Compound, Symmetry, System, Theory, Remark, Result
amorphous In-Ga-Zn oxide (In:Ga:Zn = 2:2:1), -, "O atom (bonded to 1 In and 2 Ga; to 1 In and 3 Ga without the defect; 3.11 Å from the defect) at interstitial H (charge +1; as a hydroxyl; nearest metals In at 2.4 Å, In at 2.6 Å, Ga at 2.7 Å, In at 3.1 Å and In at 3.3 Å)", r2SCAN meta-GGA, "not checked against measurements; a learned potential made the glass; includes a lasting rearrangement of the glass; without the cell's charged background, about 0.2 eV higher per unit of positive charge; with the core hole its sign may differ", "initial-state contribution to the O 1s binding energy shift from the average over O atoms in the defect-free film 0.28 eV; O 1s BE shift (initial state only, same atom, defective minus pristine) 0.20 eV"
"Al_Ru in RuAl(100) (Al termination, depth 1.3 Å)", -, -, BEEF-vdW on rescaled rev-vdW-DF2 geometries, the same calculation in rev-vdW-DF2 missed its lab check on pure metals, "ΔE_sub (Al from Al(s), Ru to Ru(s)) 1.12 eV; energy change on moving the impurity to this site from an equivalent site 4.3 Å below the surface 0.94 eV"
the gas-phase reaction Ni(hfac)2 + H2O → Ni(OH)(hfac) + Hhfac, -, hfac: hexafluoroacetylacetonato, ωB97M(2)//PBE0-D3(BJ), not checked against measurements; a ground state's spin is unsure, ΔH_298K for the reaction 118.6 kJ/mol
amorphous InGaZnO_x (In/Ga/Zn molar ratio 1/1/4), -, "Zn atom (neighbours O at 1.93, 1.97 and 2.00 Å; H at 1.65 Å; nearest metal Zn at 2.94 Å; 1.65 Å from the defect) at an O vacancy holding one H (charge -1; as H on metal; the missing O was bonded to 4 Zn; nearest metals Zn at 1.9 Å, Zn at 2.1 Å, Zn at 2.1 Å, Zn at 2.8 Å and Zn at 3.0 Å)", LAK ΔSCF on r2SCAN geometries, "not checked against measurements; a learned potential made the glass; it may ionize in a larger cell; metals trap two of the electrons, and in HSE06 such forms are almost never as stable as charge +1; without the cell's charged background, about 0.2 eV higher per unit of positive charge", Zn 2p BE shift vs. mean Zn BE of the defect-free film 0.04 eV
the gas-phase reaction ScCp2Me → ScCp2 + Me, -, -, PBE0-D3(BJ), not checked against measurements, "BDE_298 246.9 kJ/mol; reaction entropy ΔSr (298 K, 1 bar) 162 J/(mol K)"
"RhCl(CO)2 + SiH2I2 → RhI(CO)2 + SiH2ClI TS (ligand exchange, gas phase)", -, singlet path, ωB97X-D3(BJ), -, absolute value of the imaginary frequency 77 cm-1; overall charge on the first reactant's atoms by Hirshfeld (stockholder) partitioning 0.07 e
gaseous Rh(CO)2, -, name: dicarbonylrhodium, binary-encounter-Bethe (BEB) theory on Hartree-Fock orbitals with an ωB97M-V threshold, not checked against measurements; its ionization threshold is unsure; Hartree-Fock's electronic state may differ from DFT's, "rate coefficient for ionization by electron impact (Maxwell–Boltzmann distribution, k_BT_e = 2 eV) 4.7e-16 m³/s; rate coefficient for ionization by electron impact (Maxwell–Boltzmann distribution, k_BT_e = 3 eV) 2.9e-15 m³/s; rate coefficient for ionization by electron impact (Maxwell–Boltzmann distribution, k_BT_e = 5 eV) 1.6e-14 m³/s; rate coefficient for ionization by electron impact (Maxwell–Boltzmann distribution, k_BT_e = 10 eV) 7.5e-14 m³/s"
amorphous Ta2O5 with 4.7 OH per nm², -, "reaction O-H* + HfCl4 → O-HfCl3* + HCl at a full inhibitor layer of trimethoxy(propyl)silane (bound by Si(nPr)(OMe)3 + H* → SiC5H13O2* + CH4O; 1.6 per nm²), less one molecule per cell,, 1.27 nm² cell", optB88-vdW//r2SCAN+rVV10, not checked against measurements; one patch of a glass that a learned potential made; the slab has a lower form, "ETS relative to the separated reactants -1.19 eV; activation energy from the adsorbed state 0.55 eV; transition-state destabilization by the inhibitor (positive if raised), inhibited minus uninhibited surface at their respective best sites 0.14 eV; ΔEr for non-interacting reactants going to non-interacting products -1.56 eV"
the reaction MoOBr* → MoBr* + O* on Mo(321), -, -, r2SCAN+rVV10//rev-vdW-DF2, "the same calculation in rev-vdW-DF2 missed its lab check; the barrier may be far too high, as the path may not begin at the reactant's lowest pose", energy barrier for the surface reaction from the adsorbed initial state 0.63 eV
amorphous In-Ga-Zn oxide (In:Ga:Zn = 10:1:1), -, "O atom (bonded to 3 In and 1 Zn; 3.33 Å from the defect) at interstitial H (charge -1; as H on metal; nearest metals In at 1.9 Å, In at 2.3 Å, In at 2.9 Å, Ga at 3.1 Å and Ga at 3.4 Å)", HSE06 on r2SCAN geometries, such values missed their lab check; a learned potential made the glass; usually not the lowest form at this charge, ¹⁷O quadrupole coupling constant (C_Q) -0.78 MHz
α-cristobalite SiO2(101) with 4.9 single silanols per nm², -, "band of the antisymmetric C-H stretch of CH3 bonded to N (the higher in wavenumber of 2 such; 2 modes per cell) at the reacting site after the step O-H* + SiMe2(NMe2)2 → O-SiMe2(NMe2)* + HNMe2, 1.6 nm² cell", DFT (PBEsol), the product may have lower forms, bond length averaged over the stretching bonds 1.103 angstrom
Ni2Zn3Si, Fd-3m, r2SCAN structure, DFT (PBEsol), -, average Fermi velocity 6.24 ×10⁵ m/s
bare TiN(100), -, "reaction [C5H4N]* + Ru(PhEt)(Et-chd) → [C5H4N]Ru(PhEt)* + Et-chd (Ru(PhEt)(Et-chd) = (1-ethyl-1,4-cyclohexadiene)(ethylbenzene)ruthenium) at a full inhibitor layer of pyridine (bound by pyridine → C5H4N* + ½ H2; 4.5 per nm²), less one molecule per cell,, 1.78 nm² cell", optB88-vdW//r2SCAN+rVV10, "not checked against measurements; from a constrained structure, not a true saddle; its electronic state is in doubt", activation energy from the adsorbed state 5.18 eV
"PH3 on unpassivated, bare Ti(0001)", -, "coverage 0.84 per nm², reacted: split into P (on Ti) and 3 × H (on Ti), 3 P-H bonds opened", RPBE, the slab's magnetism is unchecked, d_min(P_ads-Ti_surf) 2.39 angstrom
wurtzite AlN, P63mc, Ag on Al's site, r2SCAN meta-GGA, -, "Q_Bader(Ag), q = +1 0.76 e; Q_Bader(Ag), q = 0 0.68 e; Q_Bader(Ag), q = -1 0.54 e; Q_Bader(Ag), q = -2 0.32 e"
β-Si3N4, -, Ir incorporated on the Si sublattice, HSE06 hybrid DFT, a further charge may be stable, most positive stable charge 1 e
"SrTiO3 in the perovskite structure with 1 La and 1 Al substituting for Sr and Ti, respectively, per 4 f.u.", -, "lowest arrangement found, (110) film clamped to the lattice of SrRuO3, space group P1, pseudocubic axes a ≤ b", r2SCAN+rVV10, "not checked against measurements; functionals disagree on how polar it is; for one orientation of the dopants; the cell is polar, so this may be a frozen ferroelectric's response; its symmetry isn't settled; omits the quantum motion that keeps real SrTiO3 non-polar; includes local shifts around the defects", ionic polarisation using formal charges 1.4 μC cm⁻²
the reaction NH2* + O* → NH* + OH* on W(110), -, -, RPBE//rev-vdW-DF2, -, activation barrier from reactants adsorbed at infinite separation 1.23 eV
otherwise H-passivated Ge(110) surface, -, "reaction SiH3* + H* → SiH2* + H2(g) (elimination from an adsorbed fragment; the group's H leaves with the other site's H) at two bonded surface atoms (Ge-SiH3 and Ge-H), 1.36 nm² cell", RPBE//r2SCAN+rVV10, not checked against measurements, reaction energy to infinitely separated products (best site among those sampled) 1.32 eV
gaseous AuCl2, -, name: gold dichloride, CCSD(T)//ωB97X-D3(BJ), not checked against measurements; a ground state's spin is unsure, AIE 10.84 eV
an O vacancy near the interface of amorphous HfO2 on amorphous In3GaZn2O8, -, "5.5 Å into the amorphous In3GaZn2O8 from interface 2, at a site bonded to 1 Ga + 1 In + 1 Zn, Fermi level at the VBM of amorphous In3GaZn2O8, against O2 molecules", HISS, one site in one model; not checked against measurements, E^f (q = +1) 0.80 eV; E^f (q = 0) 3.60 eV
wurtzite InN, -, C incorporated on the N sublattice, HSE06 hybrid DFT, -, "nearest-neighbour C–In distance, charge state 0 2.18 angstrom; C dopant offset from the lattice site at q = 0 0.04 angstrom; nearest-neighbour C–In distance, charge state -1 2.14 angstrom; C dopant offset from the lattice site at q = -1 0.01 angstrom"
amorphous Al2O3 with 7.2 F/nm², -, "reaction Al(acac)* + F* + Sn(acac)2(g) → Al(acac)2* + SnF(acac)(g) at a top Al atom (originally bonded to 2 O and 2 F), 1.11 nm² cell", r2SCAN+rVV10, "not checked against measurements; crowded by its periodic images; one patch of a glass that a learned potential made; the surface is metastable, as it has a lower form", ligand uptake energy (negative = exothermic) -0.33 eV
Ne + Hf system (two neutral atoms in free space), -, "lowest electronic state found, spin-unrestricted", scalar-relativistic MP2, "less sure, as one determinant describes the pair poorly; unlike r2SCAN's", Nα − Nβ at R = 0.9 Å 2